* germanium carbide (GeC) in P6$_{3}$/mmc, -3.6% uniaxial deformation along [0001]: GFN1-xTB (tight binding) (remark: doubtful: it relaxed to a cell whose proportions differ from the given one's by over 8%) min. optical phonon freq. at Γ (imag. as negative) 21.52 cm⁻¹